Formula & Space group & Theory & Remark & E_form [eV/atom] \\
\hline
InMgNi & No. 107 & HSE & doubtful: it includes the strain energy of another functional's geometry & -0.18 \\
AlCdCl4 & No. 2 & r2SCAN+rVV10 & - & -1.58 \\
AgBa2CuMg2 & No. 74 & r²SCAN & - & -0.09 \\
AlN6Sc4Y & No. 47 & LDA & - & -2.13 \\
BeCaHP & No. 156 & GGA-PBEsol & - & -0.82 \\
C5NbSi4 & No. 119 & r²SCAN & - & -0.13 \\
BiF3Fr2H3Rb & No. 42 & GGA-PBEsol & - & -1.29 \\
AgCl3Zn & No. 162 & GGA-PBEsol & - & -0.85 \\
AgIrNi2 & No. 166 & PET-OMat-S (machine-learned potential) & - & 0.15 \\
Se8Te3W & No. 166 & r2SCAN+rVV10 & - & -0.05 \\
Au2BaMgO8V2 & No. 147 & LDA & - & -2.26 \\
Ga2LaMn2 & No. 139 & PET-OMat-S (machine-learned potential) & not the ground state & -0.23 \\
Sr2CoRuFe2Si4 & C222 & GGA-PBEsol & - & -0.53 \\
Ag9Li & No. 123 & MACE-MPA-0 (machine-learned potential) & - & -0.04 \\
CuLuSi & No. 186 & r2SCAN+SOC & - & -0.70 \\
Sn4GeSi3 & R3m & SevenNet-l3i5 (machine-learned potential) & - & 0.14 \\